Calculated properties

palmierite-type Ba₃(PO₄)₂, F(O), 6c site (0, 0, 0.33), most favorable growth conditions for this defect by r2SCAN with HSE06 band edges → defect formation energy ΔH_D,q (q = +1, E_F = E_V) -2.55 eV, defect formation energy ΔH_D,q (q = 0, E_F = E_V) 2.72 eV, defect formation energy ΔH_D,q (q = -1, E_F = E_V) 6.87 eV
monoclinic TlIn₃S₅ in C2/m, (100) surface, top layer TlS, then In, from the bulk band edges by r²SCAN → electron affinity 4.12 eV
AgBiW2O8 in C2/m, Ag migration by the interstitial mechanism, charge: 1, path: the easiest that leads in all three directions by r2SCAN on a learned potential's paths → migration barrier E_m for 3D percolation 2.01 eV
orthorhombic Y₂Mo₃O₁₂ in Pbcn, (011) surface, top layer O (out of 3 O), then O, MoO, O, O, O, 2 O (out of 3 O) and O, from the bulk band edges by HSE → electron affinity 3.90 eV
Ca2Zr3O8 in C2/m, F on O's site, site 4i at 0.4 0 0.57, in the growth that favours it most by r2SCAN with HSE06 band edges (remark: further charges may be stable) → defect formation energy at mid-gap -1.16 eV
tetragonal ordered BeGe₀.₅Si₀.₅As₂ in I4̄, O(As) by r2SCAN with HSE06 band edges → spectral width of the emission at T = 300 K (h⁺ capture, initial q = -1) 0.33 eV
orthorhombic BaUO₄ in Pbcm, (010) surface, top layer a half layer of O, then Ba, from the bulk band edges by HSE → electron affinity 1.75 eV
monoclinic YSc₅N₆ in C2/m, (131) surface, top layer YSc₅N₆, then YSc₅N₆ by r²SCAN → shift of the outer N atoms toward the vacuum, relative to the slab midplane -0.07 Å, shift of the outer Sc atoms toward the vacuum, relative to the slab midplane -0.10 Å, shift of the outer Y atoms toward the vacuum, relative to the slab midplane 0.11 Å
monoclinic LaBi₃S₆ in P2₁/m, neutral V(Bi), in the bismuth-rich limit, 2e position at fractional coordinates 0.59, 0.25, 0.15 by r2SCAN+rVV10 → defect formation enthalpy ΔH_f 3.15 eV
hexagonal CaCuP in P6₃/mmc, Ca(Cu), under the most favorable growth conditions for the defect by r2SCAN with HSE06 band edges → defect formation energy ΔH_D,q (q = +1, E_F = E_V) 2.35 eV, defect formation energy ΔH_D,q (q = 0, E_F = E_V) 2.73 eV
monoclinic ZrO₂, Hᵢ-Mg(Zr) pair by r²SCAN (remark: the host may rearrange around Mg_Zr–H_i(+1)) → metastable transition level ε(+/0) measured from the VBM 0.53 eV
MgCd7O8 in P3m1, Cd vacancy, site 3d at 0.5 0.5 0.99, in the growth that favours it most by r2SCAN with HSE06 band edges → defect formation energy ΔH_D,q (q = +4, E_F = E_V) 3.52 eV, defect formation energy ΔH_D,q (q = +2, E_F = E_V) 2.99 eV, defect formation energy ΔH_D,q (q = +1, E_F = E_V) 3.65 eV, defect formation energy ΔH_D,q (q = -1, E_F = E_V) 4.92 eV, defect formation energy ΔH_D,q (q = -2, E_F = E_V) 6.20 eV
orthorhombic MgCoBO₄ in Pnma, Be(B) by HSE → transition level ε(0/-) measured from the VBM 1.38 eV, transition level ε(0/-) measured down from the CBM 3.02 eV
Cd4Te3S in Pmn21, S on Cd's site, site 2a at 0 0.83 0.46 by DD-RSH-CAM → transition level ε(2+/+) measured from the VBM 0.02 eV, transition level ε(2+/+) measured down from the CBM 2.03 eV, transition level ε(+/0) measured from the VBM 0.48 eV, transition level ε(+/0) measured down from the CBM 1.57 eV, transition level ε(0/2-) measured from the VBM 1.40 eV, transition level ε(0/2-) measured down from the CBM 0.65 eV
orthorhombic Ga₃Al₂P₃S₃ in Pmm2, Cr(Ga), Wyck. 2h, x/a = 0.5, y/b = 0.17, z/c = 0.49 by r2SCAN with HSE06 band edges → transition level ε(+/0) measured from the VBM 0.42 eV, transition level ε(+/0) measured down from the CBM 2.25 eV, transition level ε(0/-) measured from the VBM 1.48 eV, transition level ε(0/-) measured down from the CBM 1.19 eV, transition level ε(-/2-) measured from the VBM 2.30 eV, transition level ε(-/2-) measured down from the CBM 0.37 eV
hexagonal LaCuSn in P6₃/mmc, neutral V(Cu), Cu-rich chemical potentials by r²SCAN → defect formation enthalpy ΔH_f 0.65 eV
GaAlN2 in I-42d, N on Al's site by r2SCAN with HSE06 band edges → spectral width of the emission at T = 300 K (h⁺ capture, initial q = 0) 0.67 eV
triclinic RuP₄, (111) surface, top layer P, then P and Ru, from the bulk band edges by r²SCAN → electron affinity 4.05 eV
monoclinic Ba₈RhPtAu₂ in P2/m, (001) surface, top layer a half layer of Ba, then 2 Ba and RhPt by r²SCAN → electron work function 2.22 eV
hexagonal SrAl₂O₄ in P6₃ by r²SCAN → shortest Al–O distance 1.75 Å, shortest Sr–O distance 2.45 Å
BaFe2O4 in Cmc21 by r2SCAN+U → net magnetization 0.00 μ_B/atom
SiSeS in C2/m, P on Si's site by r2SCAN+rVV10 with HSE06 band edges → no. of unpaired electrons for defect charge +1 0.00, no. of unpaired electrons for defect charge 0 1, no. of unpaired electrons for defect charge -1 0.00
low quartz (SiO₂), Hf(Si)-C(O) pair by PBE0 (remark: C_O–Hf_Si(+1) may not be converged; the host may rearrange around C_O–Hf_Si(+1)) → association energy (> 0 is attractive) for C(O)⁺ + Hf(Si)⁰ ⇌ (C(O)–Hf(Si))⁺ 0.92 eV
Hf₂.₅Y₂.₅Ge₄ in Pnma, randomly mixed alloy by r²SCAN → volume per atom 21.2 Å³ per atom
monoclinic Sr₃W₂O₉ in C2/c by r2SCAN with HSE06 band edges (remark: only lower bounds) → n-type doping limit (E_CBM − E_F) -0.03 eV
La6IrO12 in R-3, (11-20) surface, ending in La over O, from the bulk band edges by HSE → electron affinity 2.19 eV
hexagonal SrRh₆SiAs₃ in P6̄m2, (0001) surface, top layer Rh₃As₃, then SrRh₃Si by r²SCAN → electron work function 4.85 eV
CaMg(AsO4)F in C2/c, Ca vacancy by HSE → transition level ε(3+/+) measured from the VBM 0.76 eV, transition level ε(3+/+) measured down from the CBM 5.55 eV, transition level ε(+/2-) measured from the VBM 1.52 eV, transition level ε(+/2-) measured down from the CBM 4.79 eV
BaSbF5 in Pbcm, (010) surface, ending in 2 F over Sb by r²SCAN → occupied surface-state energy referenced to the valence band top 0.21 eV, scalar surface stress ½ Tr f (positive if tensile) 0.1 N/m
tetragonal SrCa₂BiN in P4/mmm, La(Sr) by HSE → transition level ε(+/0) measured from the VBM 0.83 eV, transition level ε(+/0) measured down from the CBM 0.00 eV
AgIn2AsS2 in I-4m2, Sn on In's site by HSE → transition level ε(+/0) measured from the VBM 0.80 eV, transition level ε(+/0) measured down from the CBM 0.00 eV
hexagonal Pt₂Si₃ in P6₃/mmc, (0001) surface, top layer Si, then Pt by r²SCAN → electron work function 4.34 eV